- YGa₃N₄ [#8]: Boltzmann equation in r2SCAN r2SCAN coherence fraction κ_C/(κ_P + κ_C) at 300 K 0.51 %, ratio of largest to smallest principal lattice thermal conductivity at 300 K from the phonon Boltzmann equation at the r²SCAN level 2.17, κ_lat along the lowest-conductivity axis (T = 300 K, BTE, r²SCAN) 16.24 W/m-K, mode-averaged phonon linewidth normalized by frequency at 300 K with the r2SCAN meta-GGA 0.7 %, isotropic average of the lattice thermal conductivity tensor at 300 K (Boltzmann transport, r2SCAN meta-GGA) 24.16 W/m-K
- byströmite (magnesium antimonate): Boltzmann equation in r2SCAN r2SCAN coherence fraction κ_C/(κ_P + κ_C) at 300 K 1.03 %, ratio of largest to smallest principal lattice thermal conductivity at 300 K from the phonon Boltzmann equation at the r²SCAN level 1.20, κ_lat along the lowest-conductivity axis (T = 300 K, BTE, r²SCAN) 27.52 W/m-K, mode-averaged phonon linewidth normalized by frequency at 300 K with the r2SCAN meta-GGA 0.7 %, isotropic average of the lattice thermal conductivity tensor at 300 K (Boltzmann transport, r2SCAN meta-GGA) 29.33 W/m-K
- Ruddlesden-Popper Ba2ZrO4 [I4/mmm]: Boltzmann equation in r2SCAN r2SCAN coherence fraction κ_C/(κ_P + κ_C) at 300 K 8.30 %, ratio of largest to smallest principal lattice thermal conductivity at 300 K from the phonon Boltzmann equation at the r²SCAN level 1.34, κ_lat along the lowest-conductivity axis (T = 300 K, BTE, r²SCAN) 2.95 W/m-K, mode-averaged phonon linewidth normalized by frequency at 300 K with the r2SCAN meta-GGA 4.5 %, isotropic average of the lattice thermal conductivity tensor at 300 K (Boltzmann transport, r2SCAN meta-GGA) 3.61 W/m-K
- CuAl3As2Se2 [P-4m2]: Boltzmann equation in r2SCAN r2SCAN coherence fraction κ_C/(κ_P + κ_C) at 300 K 0.77 %, ratio of largest to smallest principal lattice thermal conductivity at 300 K from the phonon Boltzmann equation at the r²SCAN level 2.12, κ_lat along the lowest-conductivity axis (T = 300 K, BTE, r²SCAN) 5.92 W/m-K, mode-averaged phonon linewidth normalized by frequency at 300 K with the r2SCAN meta-GGA 1.1 %, isotropic average of the lattice thermal conductivity tensor at 300 K (Boltzmann transport, r2SCAN meta-GGA) 10.35 W/m-K
- SrCaCoN2 [C2/m]: Boltzmann equation in r2SCAN r2SCAN coherence fraction κ_C/(κ_P + κ_C) at 300 K 5.40 %, mode-averaged phonon linewidth normalized by frequency at 300 K with the r2SCAN meta-GGA 2.5 %